Simulation summary

According to r²SCAN+rVV10, Pb4Sb2Te7 (space group No. 166) has a B_0 of 37 GPa.
At the r²SCAN+rVV10 level, the (013) surface of K3Hg8In3 (space group Immm) shows a workfunction of 3.09 eV.